First-principles data

a-InGaZnO (In:Ga:Zn = 2:3:1), O atom (neighbours Ga at 1.83 Å (which has 5 O), Zn at 2.09 Å (5 O), In at 2.10 Å (6 O)), quenched structure 5, no defects, broadening of 1 eV, energy axis shifted so the ZnO peak matches experiment; r2SCAN with a full core hole (remark: such values missed their lab check; a learned potential made the glass); X-ray absorption onset E$_{onset}$ at the O K edge (0.25 Mb criterion): 531.39 eV; normalized first moment of the O K-edge XAS spectrum over 528–548 eV: 538.62 eV; energy of the 1st of 4 peaks in the oxygen K-edge X-ray absorption spectrum: 534.7 eV; position of the 2nd of 4 oxygen K-edge absorption peaks: 539.9 eV; O K-edge photoabsorption peak location (no. 3 of 4): 541.9 eV; photon energy of the 4th of 4 absorption maxima at the oxygen K edge: 545.8 eV
O interstitial in amorphous In-Ga-Zn-O (In:Ga:Zn = 2:1:2); HSE06 (relaxed in HSE06) (remark: a learned potential made the glass; not checked against measurements; it may sooner change its charge at some sites; a lower hop is often missed); standard deviation over sites of the lowest single-hop barrier (charge -2, the spare oxide ion moves on): 0.25 eV
interstitial O near SiO$_{2}$-covered polar faces of Al$_{0.25}$Ga$_{0.75}$N, 5.1 Å into the Al0.25Ga0.75N from interface 2, the N face, (000-1), of Al0.25Ga0.75N against SiO2, bonded to 2 Al + 2 Ga at charge +2, bonded to 3 Al at charge -2, Fermi level at the VBM of Al0.25Ga0.75N, against O2 molecules; r²SCAN (remark: one site in one model; not checked against measurements); defect formation energy E$_{f}$ for q = 0: 0.73 eV; defect formation energy E$_{f}$ for q = -1: 3.21 eV
bare Rh(111), band of the symmetric C-H stretch of CH2 bonded to C and Rh (mixed with the antisymmetric C-H stretch of CH3 bonded to C; symmetric C-H stretch of CH3 bonded to C; one mode per cell) at the reacting site after the step ZnEt2 → ZnEt* + Et*, 1.0 nm² cell; rev-vdW-DF2 (remark: such values missed their lab check in r2SCAN+rVV10; the product may have lower forms); harmonic vibrational wavenumber ν̃: 2906 cm⁻¹
(111)-oriented CaF$_{2}$ surface, reaction Ca(C2H5)* + F* + C2H6(g) → Ca(C2H5)2* + HF(g) at a top Ca atom (originally bonded to 7 F), 1.52 nm² surface cell; ωB97M-V//r2SCAN+rVV10 (remark: not checked against measurements); reaction energy of ligand uptake: 3.29 eV
interstitial V in amorphous Ru$_{50}$Ti$_{50}$, seeded in the largest open-volume sites and relaxed, site-averaged; r²SCAN (remark: a learned potential made the glass); q$_{Bader}$(V) at the lowest-barrier saddle point: 0.61 e; atoms-in-molecules (AIM) volume of V at the saddle of the easiest diffusion jump: 12.0 Å^3; magnetic moment of V at the saddle point of the lowest-barrier hop: 0.7 Bohr magnetons; nearest-neighbor distance of V at the saddle point of the lowest-barrier hop: 2.30 Å
aqueous cleavage of the Si-O bond of Si(OH)-O at a corner of the cube Si8O12, whose other corners bear H (a cluster model of SiO2) by HF with H3O⁺, associative mechanism, 3 additional explicit waters, preformed etchant complex at 1 mol/L; LC-ωPBE-D3(BJ)/SMD//B3LYP-D4 (remark: this method missed its lab check; the change with temperature is unreliable); log10 of the Eyring rate constant per bond (s⁻¹) at 80 °C and 1 M preassociated etchant: -0.3
tetragonal (P42/nmc) Hf0.75Zr0.25O2 with Y on 12.5% of the cation sites and compensating vacancies on 3.12% of the O sites, stress-free, one quasi-random Hf21Zr7Y4O62 cell; r²SCAN (remark: the same calculation in r2SCAN+rVV10 missed its lab check; the tetragonal cell is distorted, and is tetragonal only on average); one third of the trace of the static dielectric tensor at fixed strain: 29.9; smallest principal value of ε$_{r}$^S (static): 22.8; median principal value of the static relative permittivity tensor, constant strain: 30.9; highest principal component of the static clamped-strain permittivity: 35.9
Sc(C$_{6}$H$_{5}$O$_{2}$)(H$_{2}$O)$_{6}$²⁺ (aq), pentagonal bipyramidal, singlet, ligand bound by 1 phenolic O, protonated at phenolic O; ligand, in any protonation state: catecholate; B3LYP-D4/C-PCM with no outer waters; bond distance between Sc and the ligand's phenolic O: 1.918 Å; shortest Sc–OH2 bond length: 2.214 Å; longest Sc–water bond distance: 2.273 Å
amorphous Al2O3 on amorphous InGa3Zn2O8, model's 2 O atoms bonded to two Al, one Ga and one Zn in the amorphous Al2O3 in a stack; PBEsol on HSE06 geometries (remark: atoms' shifts narrowly missed their lab check; one small model of the interface); average initial-state O 1s core-level shift relative to the mean binding energy inside the amorphous Al$_{2}$O$_{3}$: 0.87 eV; initial-state O 1s XPS shift (minimum, referenced to the average peak position inside the amorphous Al$_{2}$O$_{3}$ film): 0.73 eV; upper end of the range of initial-state O 1s binding-energy shifts from the average line inside the a-Al$_{2}$O$_{3}$: 1.01 eV
amorphous SiO$_{2}$ with an orthorhombic Hf$_{0.5}$Zr$_{0.5}$O$_{2}$(100) overlayer, Zr atom (bonded to 7 O at 1.99 to 2.70 Å; 6.2 Å from the defect's centre; 1.3 Å into the orthorhombic Hf0.5Zr0.5O2 from the interface) at interstitial H (charge +1; 2.1 Å into the amorphous SiO2 from the interface) in a stack; HSE06 ΔSCF (remark: atoms' shifts narrowly missed their lab check; one small model of the interface; the alloy is an ordered stand-in); ΔE$_{B}$(Zr 3d) relative to the mean defect-free o-Hf$_{0.5}$Zr$_{0.5}$O$_{2}$ line: 0.45 eV
amorphous HfO2 and amorphous SiO2 between TiN(001) electrodes with 1.7 more O per nm², O atom (bonded to 3 Hf at 2.07 to 2.45 Å and 1 Ti at 2.10 Å; 3.3 Å from the defect's centre; 2.0 Å into the amorphous HfO2 from the electrode's outer plane) at interstitial H (4.0 Å into the amorphous HfO2 from the electrode's outer plane) in a stack; r2SCAN ΔSCF (remark: atoms' shifts narrowly missed their lab check; one small model of the interface; the stack has a lower, rebuilt form; includes a wider rearrangement of the stack); ΔBE (O 1s, same atom, with defect minus without): -0.35 eV
tetragonal ruthenium oxide [#136], bound S–vacancy pair, with the vacancy on the Ru site,, S coordinated by 3 O; r²SCAN (remark: run without spin, though r2SCAN would give the crystal moments); minimum S-O distance: 1.56 Å; S offset from the closest perfect-lattice Ru position (a vacancy): 0.43 Å
monoclinic ZrO$_{2}$, space group P21/c, with Ca on 6.25% and Mo on 6.25% of cation sites, no applied stress, one SQS realization with cell contents Zr$_{28}$Ca$_{2}$Mo$_{2}$O$_{64}$; r²SCAN (remark: not checked against measurements); total energy difference with respect to the polar Pca2_1 polymorph: -35.3 meV per formula unit
cubic InAl$_{3}$As$_{4}$ [#215], C-for-In substitution, ordered structure, atoms exchanged with the bulk elements; r2SCAN with HSE06 band edges (remark: not checked against measurements); energy of defect formation with the Fermi level at the gap centre: 5.00 eV; stable charge state q at midgap E$_{F}$: 1 e
amorphous indium zinc oxide with an atomic In:Zn ratio of 1:5, In atom (bonded to 4 O at 2.05 to 2.11 Å), defect-free, melt-quenched sample 5; LAK on r2SCAN geometries (remark: such values missed their lab check, which had only other elements; a learned potential made the glass); QCC C_Q for In-115: -209 MHz